First-principles data

[transition-state theory on r2SCAN+rVV10] a-Al2O3 with an OH site density of 7.2 sites/nm², reaction MoOF4 → MoOF3* + F* at a full inhibitor layer of (dimethylamino)trimethylsilane (bound by SiMe3(NMe2) + H* → SiC3H9* + C2H7N; 2.7 per nm²), 1.11 nm² cell, gas at 10 Pa (remark: not checked against measurements; from a constrained structure, not a true saddle; one patch of a glass that a learned potential made; the slab has a lower form; with estimated vibrations): log₁₀ of the Arrhenius prefactor for the surface reaction starting from the adsorbed state, in s⁻¹, at 400 °C = 12.2, log10(k/s⁻¹) from the adsorbed state at 400 °C = 3.7